Q: What does DFT (r2SCAN) give for Hf21TlGe2C14Sb12 (space group R-3)?
A: The calculated energy gap is 0.00 eV.